First-principles data

## C<sub>10</sub>H<sub>6</sub>N<sub>4</sub>O<sub>4</sub> in P2<sub>1</sub>/c
r2SCAN + SOC results
valence-band spin-splitting energy: 0.00 meV
spin-splitting parameter α of the valence band: 0.00 eV Å
energy separation of the spin-split conduction bands: 0.00 meV
conduction-band spin-splitting constant α: 0.00 eV Å

## SrNa<sub>2</sub>Cl<sub>4</sub> in Cmcm
r2SCAN + SOC results
valence-band spin-splitting energy: 0.00 meV
spin-splitting parameter α of the valence band: 0.00 eV Å
energy separation of the spin-split conduction bands: 0.00 meV
conduction-band spin-splitting constant α: 0.00 eV Å

## RhFrH<sub>4</sub> in C2/c
r2SCAN + SOC results
valence-band spin-splitting energy: 0.00 meV
spin-splitting parameter α of the valence band: 0.00 eV Å
energy separation of the spin-split conduction bands: 0.00 meV
conduction-band spin-splitting constant α: 0.00 eV Å

## C<sub>16</sub>H<sub>18</sub>N<sub>4</sub>O<sub>4</sub> in P-1
r2SCAN + SOC results
valence-band spin-splitting energy: 0.00 meV
spin-splitting parameter α of the valence band: 0.00 eV Å
energy separation of the spin-split conduction bands: 0.00 meV
conduction-band spin-splitting constant α: 0.00 eV Å

## PZT 60/40 in Cm
r2SCAN + SOC results
valence-band spin-splitting energy: 12 meV
spin-splitting parameter α of the valence band: 0.36 eV Å
energy separation of the spin-split conduction bands: 6 meV
conduction-band spin-splitting constant α: 0.21 eV Å

## LiHP<sub>2</sub>O<sub>6</sub> in C2/c
r2SCAN + SOC results
valence-band spin-splitting energy: 0.00 meV
spin-splitting parameter α of the valence band: 0.00 eV Å
energy separation of the spin-split conduction bands: 0.00 meV
conduction-band spin-splitting constant α: 0.00 eV Å

## C<sub>12</sub>H<sub>15</sub>F<sub>3</sub>N<sub>4</sub>O<sub>2</sub>Sn in P-1
r2SCAN + SOC results
valence-band spin-splitting energy: 0.00 meV
spin-splitting parameter α of the valence band: 0.00 eV Å
energy separation of the spin-split conduction bands: 0.00 meV
conduction-band spin-splitting constant α: 0.00 eV Å

## C3BiH9 in P-1
r2SCAN + SOC results
valence-band spin-splitting energy: 0.00 meV
spin-splitting parameter α of the valence band: 0.00 eV Å
energy separation of the spin-split conduction bands: 0.00 meV
conduction-band spin-splitting constant α: 0.00 eV Å

## Ca(SH)2 in P-3m1
r2SCAN + SOC results
valence-band spin-splitting energy: 0.00 meV
spin-splitting parameter α of the valence band: 0.00 eV Å
energy separation of the spin-split conduction bands: 0.00 meV
conduction-band spin-splitting constant α: 0.00 eV Å

## alpha-PdCl2 in Pnnm
r2SCAN + SOC results
valence-band spin-splitting energy: 0.00 meV
spin-splitting parameter α of the valence band: 0.00 eV Å
energy separation of the spin-split conduction bands: 0.00 meV
conduction-band spin-splitting constant α: 0.00 eV Å

## Bi<sub>2</sub>CaO<sub>4</sub> in Imma
r2SCAN + SOC results
valence-band spin-splitting energy: 0.00 meV
spin-splitting parameter α of the valence band: 0.00 eV Å
energy separation of the spin-split conduction bands: 0.00 meV
conduction-band spin-splitting constant α: 0.00 eV Å

## Ga<sub>2</sub>Bi<sub>2</sub>Cs<sub>2</sub>O<sub>7</sub> in P-3m1
r2SCAN + SOC results
valence-band spin-splitting energy: 0.00 meV
spin-splitting parameter α of the valence band: 0.00 eV Å
energy separation of the spin-split conduction bands: 0.00 meV
conduction-band spin-splitting constant α: 0.00 eV Å